Simulation summary

formula & symmetry & functional & remark & result \\
\hline
ZnIn2GeO6 & R-3 & DFT-PBEsol & doubtful: two programs disagree under PBEsol & orientationally averaged effective hole mass (harmonic average) 1.593 m0 \\
ordered Si$_{0.875}$Sn$_{0.125}$ & I$\bar{4}$2m & DFT-PBEsol & - & bulk modulus B$_0$ 85 GPa \\
Y4AlGaSi4 & C2/m & WC & - & computed VBM–CBM gap 0.0 eV \\
ordered Ba$_{0.5}$Sr$_{0.5}$Ni$_2$ & Immm & SG4 & - & mean atomic volume 20 Å³ per atom \\